DFT results

CsS2Tb (P63/mmc), holes by HSE06 hybrid DFT => maximum S²σ/τ at 300 K 13 ×10¹⁰ W/(m K² s), maximum S²σ/τ at 600 K 27 ×10¹⁰ W/(m K² s), maximum S²σ/τ at 900 K 44 ×10¹⁰ W/(m K² s)
MgSb2F12 (C2), at 300 K by r2SCAN+rVV10 => cubic anharmonic force as a percentage of the harmonic force at classical thermal displacements 17, percent of heat-carrying phonon scattering due to four-phonon processes 13, tunnelling contribution as a percentage of thermal conductivity 16
B2BaSe4 (Cccm) by r2SCAN and r2SCAN+rVV10 => highest polar longitudinal optical phonon frequency 623 cm-1
In2Pt3 (P63/mmc) by r2SCAN meta-GGA => avg. on-site spring constant k of Pt 150 N/m, avg. on-site spring constant k of In 130 N/m
Nb2NiRuSn2 (I-42d), at 600 K by r2SCAN meta-GGA => cubic anharmonic force as a percentage of the harmonic force at classical thermal displacements 17, percent of heat-carrying phonon scattering due to four-phonon processes 5, tunnelling contribution as a percentage of thermal conductivity 6
Ca2Ni2Rh (Immm) by r2SCAN meta-GGA => ħω_p 3.5 eV, rms Fermi velocity 0.47 ×10⁶ m/s, ω_log 16 meV, ħω̄_2 19 meV, Eliashberg function moment 2∫ω α²F(ω) dω 51 meV², median phonon energy weighted by α²F(ω)/ω 17 meV
As3GeInZn (Cm) by HSE06 + SOC => Seebeck coefficient along the most conductive principal axis at 300 K without doping -164 μV/K, Seebeck coefficient along the most conductive principal axis at 600 K without doping -106 μV/K, Seebeck coefficient along the most conductive principal axis at 900 K without doping -109 μV/K, thermoelectric power of the undoped crystal along its second-best conducting axis at 300 K -364 μV/K, thermoelectric power of the undoped crystal along its second-best conducting axis at 600 K -191 μV/K, thermoelectric power of the undoped crystal along its second-best conducting axis at 900 K -122 μV/K
Al2Ga2GeO8 (C2/m) by r2SCAN meta-GGA => atomic volume 10.2 Å3/atom